GGA-PBEsol predicts that Mn2Fe4SiGe (P4/mmm) (remark: without LO-TO splitting) has an ω<sub>max</sub>(Γ) of 367 1/cm.

rVV10 predicts that triclinic C<sub>4</sub>H<sub>8</sub>N<sub>10</sub>O<sub>8</sub> (P-1) (remark: doubtful) has an electron effective mass of 4.45 m_0.

GGA-PBEsol predicts that tetragonal Ca<sub>2</sub>Cu<sub>3</sub>AlGa<sub>4</sub> (P-4m2) has a computed band gap of 0.0 eV.

MACE-MPA-0 (machine-learned potential) gives Ga2Al4N3As3 (P3m1) an elastic constant C<sub>44</sub> of 34.82 GPa, a Poisson's ratio (Voigt–Reuss–Hill average) of 0.342, a polycrystalline P-wave velocity of 5.588 km s⁻¹, a speed of sound (shear waves, polycrystal) of 2.738 km s⁻¹ and a Debye characteristic temperature from elastic data of 359.5 K.

GGA-PBEsol gives trigonal Ca<sub>2</sub>SnTe<sub>3</sub> (P-3m1) (remark: without LO-TO splitting) an ω<sub>max</sub>(Γ) of 214 1/cm.

r2SCAN+D3(BJ) gives hexagonal NbS<sub>2</sub> (niobium disulfide) (P-6m2) (at a pressure of 3 GPa) a volumetric change of -6.070 %.

GGA-PBEsol predicts that trigonal Pb<sub>3</sub>P<sub>2</sub>Se<sub>6</sub> (P-3) has a directionally averaged hole effective mass (harmonic mean) of 0.282 m_0.

r²SCAN gives cubic TiTaW<sub>4</sub> (F-43m) an E<sub>form</sub> of 0.0 eV per atom.

GGA-PBEsol predicts that orthorhombic Zr<sub>2</sub>TiRh<sub>3</sub> (Immm) (+1.5% axial strain in the [001] direction) has an atomic volume of 17 Å3/atom.

r²SCAN gives Ti2Ag3 (I4/mmm) a density of states within about 0.2 eV of the Fermi energy of 0.613 states/eV per atom, a spin polarization near the Fermi level of 0.31 % and a maximum spin magnetic moment on a single atom of 0.840 μ_B.

r²SCAN predicts that tetragonal Sr<sub>2</sub>CoSbO<sub>6</sub> (I4/m) (remark: not the ground state) has a maximum spin magnetic moment on a single atom of 3.060 μ_B.

HSE predicts that Ti4Rh4As3P (Pm) has a density of states within about 0.4 eV of the Fermi energy of 0.206 states/eV per atom.

r²SCAN predicts that tetragonal BaRu<sub>2</sub>SiP (I4mm) has an atomic volume of 20 Å3/atom.

MGGAC gives hexagonal IrGa<sub>2</sub>Al<sub>6</sub> (P-62m) a density of states within about 0.2 eV of the Fermi energy of 0.263 states/eV per atom.

DD-PBE0 predicts that tetragonal Mg<sub>2</sub>SnSiN<sub>4</sub> (I-4) has a computed band gap of 3.7 eV.

GGA-PBEsol gives tetragonal ScPdLiAl (I-4m2) a B<sub>0</sub> of 98 GPa.